Computed values

r2SCAN predicts that a Ga atom (bonded to 4 O; 1.62 Å from the defect) at an O vacancy with one H 3.2 Å away (charge -1; as H on metal; the missing O was bonded to 3 Ga; the metals nearest to the vacant site are Ga at 1.6 Å, In at 1.8 Å, Ga at 2.1 Å, Ga at 3.1 Å and Ga at 3.4 Å) in amorphous indium-gallium oxide (1:5 In:Ga) (remark: not checked against measurements; a learned potential made the glass; metals trap two of the electrons, and in HSE06 such forms are almost never as stable as charge +1; without the cell's charged background, about 0.2 eV higher per unit of positive charge; with the core hole its sign may differ) has an initial-state Ga 1s binding-energy shift (relative to its element's mean in the defect-free film) of -0.08 eV and an initial-state Ga 1s binding-energy shift (relative to the same atom without the defect) of 0.02 eV.
r²SCAN on HSE06 geometries gives the Hf–Hf complex (HfAl–HfAl) in α-Al₂O₃ in R-3c (charge 0, spin 1, about Ci symmetry, nucleus: Hf with 6 O at 2.05 to 2.17 Å, part of the defect and with the most spin, mean of 2 alike) (remark: hardly checked against measurements for such a metal; the ground state is unsure; the orbital term is left out, and may be large; the isotropic part lacks core polarization) an isotropic ¹⁷⁷Hf hyperfine coupling a of 12.7 MHz and an axial ¹⁷⁷Hf hyperfine coupling b (A∥ = a + 2b) of 7.40 MHz.
rev-vdW-DF2 gives the reaction Ti(C6H6)2(g) + 14 H2(g) + 2 SiH4(g) → TiSi2(s) + 12 CH4(g) (remark: this method missed its lab check, putting depositions too far uphill) an electronic reaction energy of -14.69 eV, a reaction free energy with each gas at 1 bar (200 °C) of -9.66 eV, a reaction free energy with each gas at 1 bar (300 °C) of -9.17 eV and a reaction free energy with each gas at 1 bar (400 °C) of -8.62 eV.
RPBE-D3//r²SCAN+rVV10 predicts that CHF₃ adsorbate on the (110) face of fluorinated rutile SnO₂, 4.7 terminal F/nm² and 4.7 bridging F/nm² (0.78 intact molecules per nm²) (remark: not checked against measurements; depends on the slab's thickness) has an adsorption energy (negative if bound) of -0.18 eV.
RPBE on r²SCAN+rVV10 geometries gives a short-circuited Pd(001)/PbZr₀.₅Ti₀.₅O₃(001)/Pd(001) capacitor with a tetragonal P4mm film (16 cation planes thick, ending in (Zr,Ti)O2 below and PbO above, ordered alloy, fcc Pd strained to fit the film, single domain, at the bottom electrode) (remark: the same calculation in r2SCAN+rVV10 missed its lab check; sensitive to the k-mesh; sensitive to spin; an interface reacted; includes any change in the interface's bonding) a change in the electron barrier on polarization switching (pointing away from the electrode minus toward it) of 1.19 eV.
r²SCAN ΔSCF on r²SCAN+rVV10 geometries predicts that a C atom (in C2H5O; bonded to 2 H, O and C) of reacted Si(OEt)4 (split into C6H15FO3Si (with F from the slab, with no bond to the surface) and C2H5O (on Si)) on F-covered Si(100)-p(2×1) with all dimers doubly occupied (one F per dimer Si) (surface coverage 0.85 nm⁻²) (remark: not checked against measurements; other products may be lower) has a core-level C 1s binding-energy shift (relative to C bonded to 2 H, O and C in gaseous Si(OEt)4) of -0.23 eV, an initial-state part of the C 1s shift (relative to C bonded to 2 H, O and C in gaseous Si(OEt)4) of 1.32 eV and a final-state (screening) part of the C 1s shift (relative to C bonded to 2 H, O and C in gaseous Si(OEt)4) of -1.55 eV.
HSE06 gives H_i near HfO₂/Ga-terminated GaAs(001) (0.7 Å into the amorphous HfO2 from interface 2, the lower cation-terminated (001) face of GaAs against HfO2, bonded to 1 O at charge +1, bonded to 1 O at charge -1, Fermi level at the VBM of GaAs, against H2 molecules) (remark: one site in one model; not checked against measurements) a formation energy (charge +1) of -1.40 eV.
PW6B95-D3(BJ)//ωB97X-D3(BJ) (ωB97X-V for some structures) gives the reactant complex of the gas-phase oxidative addition MoCp(CO)(NO) + HBr → MoHCpBr(CO)(NO) (singlet) (remark: not checked against measurements) an enthalpy at 298 K relative to the separated reactants of -78.0 kJ/mol.
r2SCAN predicts that an O atom (bonded to 4 In at 2.16 to 2.31 Å) in amorphous indium-gallium oxide (2:1 In:Ga) (quenched, defect-free, sample ID 3) (remark: such values missed their lab check; a learned potential made the glass) has a quadrupole coupling C_Q of ¹⁷O of -2.50 MHz and a field-gradient asymmetry η of 0.68.
r²SCAN+rVV10 gives a Ta atom (in C8H24N4Ta; bonded to 4 N, and to O of the surface) of the adsorbed product of the step O-H* + Ta(NMe2)5 → O-Ta(NMe2)4* + HNMe2 on hydroxyl-covered β-Ga₂O₃(010) slab with 5.8 terminal and 5.8 bridging OH per nm² of surface (surface coverage 0.73 nm⁻²) (remark: the product may have lower forms) a shortest bond length Ta-N of 1.99 Å, a longest bond length Ta-N of 2.06 Å, a bond length Ta-O (to the surface) of 1.94 Å and a height above the adsorbate-free surface's top heavy atom of 1.6 Å.
r²SCAN+rVV10 predicts that Ag_6 cluster on monolayer MoSe₂ (energetically best arrangement flat on the substrate) (remark: the flat form isn't level) has a shortest Ag-Ag distance within the cluster of 2.67 Å, a shortest distance to a surface Se atom of 2.67 Å, a net Bader charge on the cluster of 0.26 e, a net Hirshfeld spin moment on the cluster of 0.0 μB and an adhesion energy against the free cluster frozen in this shape (positive if bound) of 2.25 eV.
transition-state theory on r²SCAN+rVV10 predicts that the reaction Al-N + H2 → Al-H + H-N of one molecule with one Al-N bond in Al₃O₃N in non-crystalline form (at one bond of length 1.92 Å chosen for a low saddle-point energy, nearest neighbours 1 O and 3 N for the attacked Al and 4 Al for the leaving N (at 101°, 106° and 133° relative to the bond)) (remark: not checked against measurements; a learned potential made the glass; other bonds change too; no tunnelling or back reaction) has a log10 of the prefactor in s⁻¹ (including the zero-point term, 25 °C) of 12.7, a log10 of the prefactor in s⁻¹ (including the zero-point term, 400 °C) of 12.6 and a log10 of the prefactor in s⁻¹ (including the zero-point term, 900 °C) of 12.4.
DD-PBE0 on HSE06 geometries gives Pd on Ga's site in zinc-blende GaAs in F-43m (charge -1, spin 1, about C3v symmetry, nucleus: As with 4 Ga at 2.44 to 2.45 Å, 6.25 Å from the atom with the most spin, mean of 3 alike) (remark: the ground state is unsure; sensitive to the k-mesh) a net spin on the atom (in its Voronoi cell) of 0.015 electrons.
r²SCAN+rVV10 on rev-vdW-DF2 geometries gives an ordered monolayer of the phosphonic acid C12H24F3O3P (R-PO(OH)2 → RPO3H* + ½ H2, R = 12,12,12-trifluorododecyl) on bare Co(0001) (4.76 molecules per nm², 1 per cell) (remark: not checked against measurements; uncertain by about 0.2 μB) a change in the ferromagnetic slab's spin moment on coating of 0.4 μB per molecule.
PBEsol gives the band of the C-H stretch of CH3 bonded to N (one mode per cell) at the reacting site before the step N-Hf(NH2)(NEtMe)2* + NH3 → N-Hf(NH2)2(NEtMe)* + HNEtMe (earlier: Hf(NEtMe)4 binds at N-H and loses NEtMe as HNEtMe, then NH3 replaces the grafted group's NEtMe with NH2, releasing HNEtMe) on β-Si3N4(0001) with 6.0 NH2 and 6.0 NH per nm² (1.5 nm² cell) (remark: not checked against measurements) an infrared intensity (per cell, field normal to the surface) of 1.5 km/mol.
PBEsol predicts that the band of the O-H stretch of weakly hydrogen-bonded OH bonded to Si (the higher in wavenumber of 2 such; 3 modes per cell) at the reacting site after the step O-SiMe3* + [AlMe2(OiPr)]2 → O-Al2Me3(OiPr)2* + SiMe4 (earlier: SiMe3(NMe2) binds at O-H and loses NMe2 as HNMe2) on (101)-oriented alpha-cristobalite SiO₂ with 4.9 Q3 Si-OH surface sites per nm² (1.6 nm² surface cell) (remark: such values missed their lab check in r2SCAN+rVV10; the product may have lower forms) has a harmonic wavenumber (intensity-weighted mean) of 3607 cm-1.